Simulation summary

the reaction Al(CH3CH(CH2)CH3)2F* → Al(CH3CH(CH2)CH3)F* + CH3CH(CH2)CH3* on Al-terminated Al3Ti(110)
functional: rev-vdW-DF2
aluminum-carbon distance in the activated complex (bond being broken): 2.31 angstrom
ν‡ (magnitude of the imaginary frequency, fixed slab): 17 1/cm
q_Bader(ads) at the TS: -1.04 e
ΔE_ZPE‡ for the forward reaction: 0.00 eV

dissociative ionization of gaseous RuH₂ into RuH + H⁺ + 2 e⁻ by electron impact
functional: ωB97M-V//ωB97X-D3(BJ)
remark: not checked against measurements
thermochemical threshold Eth(0 K): 16.07 eV

CH₃NH adsorbed on Ru/Si-terminated CsCl-type RuSi(110)
functional: optB88-vdW//rev-vdW-DF2
remark: the same calculation in rev-vdW-DF2 missed its lab check
formation energy referenced to gas-phase CH₄, NH₃ and H₂: 0.48 eV

InGaZnO₄ in a low-density amorphous state at 5.24 g/cm³, O atom (bonded to 2 In and 1 Zn; 3.10 Å from the defect) at interstitial H (charge +1; as a hydroxyl; nearest metals Zn at 2.6 Å, Zn at 2.6 Å, In at 2.8 Å, In at 2.9 Å and Ga at 3.2 Å)
functional: DFT (r2SCAN)
remark: such values missed their lab check; a learned potential made the glass
¹⁷O C_Q: 5.51 MHz
electric-field-gradient (EFG) asymmetry η: 0.74

Al(CH₃)₂(a) → Al(CH₃)(a) + CH₃(a), IrAl(110), Al/Ir termination
functional: RPBE//rev-vdW-DF2
forward barrier Ea,fwd, referenced to the adsorbed reactant: 0.29 eV

R-stacked bilayer WS₂ sliding from the AbA BcB to the AbA CaC configuration, ε_biaxial = +4%, registry given bottom first, anions in caps
functional: DFT (LDA)
remark: not checked against measurements
2D elastic stiffness constant C11 of the monolayer: 118.3 N/m
2D elastic stiffness constant C12 of the monolayer: 25.5 N/m

t-phase ZrO₂ (P42/nmc) with 6.25% Be (cation-site basis) and 3.12% compensating O vacancies (O-site basis), fully relaxed, single Zr₃₀Be₂O₆₂ SQS
functional: r2SCAN+rVV10
remark: not checked against measurements
calculated bandgap (counting any defect levels): 4.46 eV

gaseous GaF2Cl
functional: PBE0-D3(BJ)
Ga-F bond length (central atom to ligand): 1.720 angstrom
Ga-Cl bond length (central atom to ligand): 2.085 angstrom
q_IAO of the central Ga: 1.35 e
q_Bader(Ga), central atom: 1.92 e

AlCl₃ on amorphous SiO₂ with 2.1 trimethylsiloxy (OSiMe3) and 2.1 OH groups per nm², intact molecule, surface coverage 0.69 nm^-2
functional: HSE06-D3//r2SCAN+rVV10
remark: not checked against measurements; distant slab atoms move, so it may depend on the cell's size; one small patch, and a learned potential made the glass; counts from the monomer, though the vapour can be largely dimers; the surface is metastable, as it has a lower form
adsorption energy, defined as E(adsorbate/surface) − E(surface) − E(free adsorbate): -1.77 eV

loss of one H atom from adsorbed CH₂CHCHCHCCH to the surface, forming CHCHCHCHCCH* and H*, on Al-terminated CuAl₂(001) (θ phase)
functional: harmonic transition-state theory on optB88-vdW//rev-vdW-DF2
remark: the same calculation in rev-vdW-DF2 missed its lab check on barriers
log₁₀ of the forward rate constant kf (s⁻¹) at 200 °C: 0.8
log₁₀ of the forward rate constant kf (s⁻¹) at 300 °C: 2.9
log₁₀ of the forward rate constant kf (s⁻¹) at 400 °C: 4.5
base-10 logarithm of the per-site reverse rate constant in s⁻¹ at 300 °C and unit coverages: 0.5
base-10 logarithm of the reactive sticking coefficient at 300 °C: 0.0

the reaction RhO(CH2CHCHCH2)* → RhO* + CH2CHCHCH2* on Rh(211)
functional: rev-vdW-DF2
rhodium-carbon distance in the activated complex (bond being broken): 2.23 angstrom
ν‡ (magnitude of the imaginary frequency, fixed slab): 113 1/cm
q_Bader(ads) at the TS: -0.48 e
ΔE_ZPE‡ for the forward reaction: 0.00 eV

one ruthenium atom incorporated on the silicon sublattice of NiSi at 0.3 Å below the Ni/Si-terminated (111) face, unit cell with b < a < c, Ru leaves the site during geometry optimization
functional: rev-vdW-DF2
remark: this method missed its lab check on pure metals; a host atom moved far off its site
ΔE_sub (Ru from Ru(s), Si to Si(s)): 1.66 eV
impurity segregation energy, E(this site) − E(same site type 4.9 Å deep): -0.81 eV